the gas-phase silylation WH2Cp2 + Si2Cl6 → WH(SiCl3)Cp2 + SiHCl3 was studied in ωB97M-V//ωB97X-D3(BJ) (remark: not checked against measurements), where its reaction enthalpy at 298 K equals -92.6 kJ/mol, its Gibbs energy of reaction at 100 °C and 1 bar equals -92.3 kJ/mol, its Gibbs energy of reaction at 200 °C and 1 bar equals -92.7 kJ/mol, its Gibbs energy of reaction at 300 °C and 1 bar equals -93.3 kJ/mol and its Gibbs energy of reaction at 400 °C and 1 bar equals -94.0 kJ/mol.
Within ωB97M-V//ωB97X-D3(BJ), gaseous W(CO)4(NCMe) (name: (acetonitrile)tetracarbonyltungsten) is found to have a change in the cation's energy on relaxing from the neutral's geometry of -0.77 eV and a change in the anion's energy on relaxing from the neutral's geometry of -0.52 eV.
Within collision-limit rate theory on CCSD(T)//ωB97X-D3(BJ), the protonolysis reaction HfH₃(CH₃O)(g) + H₂(g) → HfH₄(g) + CH₃OH(g) (remark: the same calculation in ωB97M-V missed its lab check on rates; no saddle was found, and the real rate may be far lower) is found to have a log10 of an upper bound on the rate constant in cm³ molecule⁻¹ s⁻¹ (100 °C, high-pressure limit) of -39.7, a log10 of an upper bound on the rate constant in cm³ molecule⁻¹ s⁻¹ (200 °C, high-pressure limit) of -33.0, a log10 of an upper bound on the rate constant in cm³ molecule⁻¹ s⁻¹ (300 °C, high-pressure limit) of -28.6 and a log10 of an upper bound on the rate constant in cm³ molecule⁻¹ s⁻¹ (400 °C, high-pressure limit) of -25.6.
Within ωB97M-V//r2SCAN+rVV10, the reaction Ti(CF3COO)3* + CF3COOH(g) → Ti(CF3COO)4* + H* (on O) at a top Ti atom (originally bonded to 5 O) on bare anatase TiO₂(101) surface (surface area of 1.55 nm² per cell) (remark: not checked against measurements; a state may be metastable; the last uptake includes an O atom's return to its site) is found to have a reaction energy of the ligand's uptake of -1.57 eV.